RPBE on r2SCAN geometries run on Pt (space group Fm3̄m, no. 225), Ga_Pt at the (111) CTB (remark: not checked against measurements) finished: segregation energy at the site closest to the fault plane (negative = bound) = 0.001 eV, E_seg at the most stable site near the fault, negative for binding = -0.009 eV
DFT (r2SCAN) run on HfN (space group Fm3̄m, no. 225), B_N at the (111) CTB with a cation twin plane (remark: not checked against measurements; the reference site may not be converged) finished: segregation energy at the site closest to the fault plane (negative = bound) = 0.181 eV, E_seg at the most stable site near the fault, negative for binding = -0.023 eV, change in fault energy per 1% of sites, estimated for a dilute random solid solution = 9.7 mJ/m²
PBEsol on r2SCAN geometries run on SiC (space group P6₃mc, no. 186), substitutional O on the C site at the (6,2) double Shockley stacking fault on the (0001) plane, 4H stacking, Zhdanov indices ordered towards the Si face, total charge 0 e (remark: not checked against measurements; a lower structure may be missing) finished: segregation energy at the site closest to the fault plane (negative = bound) = -0.705 eV
DFT (r2SCAN) run on Ti (space group P63/mmc), Mo on Ti's site at the top of the slip by 1/3[-12-10] on (10-10) (remark: not checked against measurements; this method probably overstates the magnetism) finished: segregation energy at the site closest to the fault plane (negative = bound) = -0.369 eV, E_seg at the most stable site near the fault, negative for binding = -0.438 eV
PBEsol on r2SCAN geometries run on ZnS (space group F-43m), Ca on Zn's site at the intrinsic stacking fault on (111), charge 0 (remark: not checked against measurements) finished: segregation energy at the site closest to the fault plane (negative = bound) = -0.090 eV
BEEF-vdW on rescaled rev-vdW-DF2 geometries run on Zn_Al defect in the topmost plane of the Al-terminated (100) surface of NiAl (remark: the same calculation in rev-vdW-DF2 missed its lab check on pure metals) finished: impurity segregation energy, E(this site) − E(same site type 5.7 Å deep) = -0.78 eV